Simulation summary

Crystal, Symmetry, Functional, Volume [Å³/atom]
BeB2O4, R-3, PBEsol, 7